{"compound": "Sr10Al2ClF25", "space_group": "No. 227", "method": "DFT (r2SCAN)", "band gap pressure coefficient [meV/GPa]": 96.6, "calculated volume deformation potential of the band gap a_V [eV]": -7.26, "calculated a_V (lowest direct gap) [eV]": -7.25, "bulk modulus [GPa]": 75.1}
{"compound": "CsSmO2", "space_group": "P63/mmc", "method": "DFT (r2SCAN)", "remark": "4f levels left out", "band gap pressure coefficient [meV/GPa]": 12.1, "calculated volume deformation potential of the band gap a_V [eV]": -0.96, "calculated a_V (lowest direct gap) [eV]": -1.02, "bulk modulus [GPa]": 79.5}